DFT results

Crystal, Space group, Functional, Cell volume per atom [Å^3/atom]
V₄ZnAlC₂, "P6̄m2, No. 187", DFT (PBEsol), 11.7
B₇N₆Sb, "R3m, No. 160", DFT (r2SCAN), 7.7
RaSrPd2O6, P3m1, PET-MAD-S 1.6 (machine-learned potential), 14.6
ordered In₀.₅Ga₀.₅Sb₀.₂₅As₀.₇₅, "Cm, No. 8", HSEsol+SOC, 26.3